Calculated properties

We ran TASK on K4GeSe4 in P-43n and found that its calculated excess of the least direct gap over the band gap in TASK is 0.01 eV.

When chalcopyrite ZnSiAs₂ is calculated with an optimally tuned hybrid (PBE-based), the tuned share of exact exchange at short range is 26.4 % and the spread of the Wannier function that it's tuned on is 3.17 Å².

When BaNiGe in Pnma is calculated with r2SCAN+rVV10, the shear modulus is 23 GPa and the Young's modulus is 60 GPa.

When the (001) facet of Zr₄CuAl in I422 is calculated with r2SCAN, the surface energy is 1.84 J/m2.

We ran HSE06 on Sr6Y2Al4O15 in C2 and found that its magnetic moment is 0.00 μB/atom.

We ran r2SCAN with spin-orbit coupling, by independent particles and with the shift to HSE06's gap, at 589 nm on α-Bi₂O₂(SeO₃) (gap: HSE06, wavelength: 589, thickness: 500) and found that its refractive index at 589 nm, if that lies below the direct gap with spin-orbit coupling is 2.28 and its birefringence at 589 nm, if that lies below the direct gap with spin-orbit coupling is 0.098.

When Li₄GaCr₃O₈ in P2/m is calculated with r2SCAN+U, the formation energy is -2.37 eV/atom.

We ran r2SCAN on MnCoP in Pnma and found that its density is 7.10 g/cm³, its energy above competing phases is -103 meV/atom, its cohesive energy is 4.42 eV/atom and its states at Fermi level is 0.29 per eV per atom.

We ran r2SCAN on Nd₂Zn₁₅Ge₂ in R3̄m and found that its London penetration depth without defects in r2SCAN, with any correction for spin-orbit coupling is 56 nm, its coherence length without defects in r2SCAN, with any correction for spin-orbit coupling is 2563 nm, its product of λ and the phonons' mean square energy in r2SCAN, with any correction for spin-orbit coupling is 82 meV² and its logarithmic mean energy of the phonons that couple is 12.1 meV.

We ran r2SCAN on LaCo₂Ge₂ in I4/mmm and found that its density is 7.69 g/cm³, its energy above competing phases is -13 meV/atom, its cohesive energy is 4.75 eV/atom and its states at Fermi level is 0.64 per eV per atom.

We ran r2SCAN on NaMg₄Ga in Pmma and found that its density is 2.16 g/cm³, its energy above competing phases is 52 meV/atom, its cohesive energy is 1.82 eV/atom and its states at Fermi level is 0.30 per eV per atom.

We ran r2SCAN on Mn₃Fe₂₀B₆ in Fm3̄m and found that its magnetic moment is 1.48 μB/atom.